Simulation summary

harmonic transition-state theory on RPBE//rev-vdW-DF2 run on bond scission of adsorbed N(CH₃)₂ that gives CH₃NCH₂* and H* on molybdenum (321) finished: log10 of the forward rate constant in s⁻¹ (200 °C) = 7.9, log10 of the forward rate constant in s⁻¹ (300 °C) = 8.8, log10 of the forward rate constant in s⁻¹ (400 °C) = 9.4, log10 of the backward rate constant in s⁻¹ (300 °C, per site at unit coverages) = 6.4
harmonic transition-state theory on rev-vdW-DF2 run on the reaction cyclo[C(CH3)CH2CH2CHCH]* → MeCpH* + H* on Rh(211), MeCpH: 1-methylcyclopentadiene (remark: this method missed its lab check on barriers) finished: log10 of the forward rate constant in s⁻¹ (200 °C) = 11.6, log10 of the forward rate constant in s⁻¹ (300 °C) = 11.8, log10 of the forward rate constant in s⁻¹ (400 °C) = 11.9, log10 of the backward rate constant in s⁻¹ (300 °C, per site at unit coverages) = 6.9
harmonic transition-state theory on RPBE//rev-vdW-DF2 run on NH₂ dissociation to NH + H on Ru(0001) with 9.8 preadsorbed NH per nm², 1.02 nm² surface supercell (remark: the layer rearranges into a higher form than its reference, and a lower one may exist; the barrier may be too high, as the path starts above the reactants' lowest state) finished: log10 of the forward rate constant in s⁻¹ (200 °C) = 0.8, log10 of the forward rate constant in s⁻¹ (300 °C) = 2.9, log10 of the forward rate constant in s⁻¹ (400 °C) = 4.5